DFT results

Ba3ScBi2O9 (P-3m1, trigonal) by MACE-MPA-0 (machine-learned potential) => G_Hill 71.39 GPa, polycrystalline Young's modulus (Hill) 177.2 GPa, C11 204.5 GPa, C12 65.09 GPa, C13 71.11 GPa, C33 203.1 GPa
Mo4AlGeC2 (P-6m2, hexagonal) by PBEsol => calculated band-gap energy 0.00 eV
CaCoNiSi2 (I-4m2) by PBEsol (remark: without LO-TO splitting) => highest phonon wavenumber at q = 0 (without LO–TO splitting) 378 cm-1
Zr4InSiC2 (P-6m2, hexagonal) by WC => mean atomic volume 16.8 Å^3/atom
Fe14CoNi (I4/mmm, tetragonal), +1% biaxial strain in the (001) plane by PBEsol => a-axis length 5.654 Å, lattice constant c 11.10 Å, crystallographic density Dx 8.417 g/cc, average nearest-neighbor distance 2.427 Å, minimum first-shell coordination distance d_min of Ni 2.448 Å, longest Ni–X distance (X = first-shell neighbor) 2.448 Å
C2H18CdN2O12S2 (P-1) by DD-RSH-CAM => calculated band-gap energy 9.94 eV
zinc-blende BeTe, +1.2% uniaxial strain along [110] by HSE06 => calculated lowest direct bandgap 4.383 eV, hole eff. mass (directional harmonic avg.) 0.282 m0, E_strained − E_unstrained 1.073 meV/atom, uniaxial tensile stress (negative in compression) 1.278 GPa; vs expt.: unstrained BeTe (zinc blende, F-43m): smallest direct gap = 4.1 eV (300 K, optical reflection)
WCrSi4C6 (P3m1, trigonal), +2.4% biaxial strain in the (0001) plane, other dimensions held by r2SCAN => average DOS within approximately ±0.4 eV of the Fermi level 0.188 states/eV per atom, spin polarization P close to the Fermi level 19.23 %, maximum site-projected spin moment 2.313 μ_B, E_strained − E_unstrained 21.00 meV/atom, average in-plane stress (tensile positive) 12.24 GPa